Calculations on SrTl3 in Fm-3m with DFT-PBEsol yield a net magnetic moment μ of 0.00 μ_B/atom. With DFT-r2SCAN, we obtain for AuSbBr4 in C2 a net magnetic moment μ of 0.00 μ_B/atom. With r2SCAN+rVV10, we obtain for C11b NbSi2 in I4/mmm a net magnetic moment μ of 0.00 μ_B/atom. Calculations on Ag2Se in P63/mmc with r2SCAN+rVV10 yield a net magnetic moment μ of 0.00 μ_B/atom.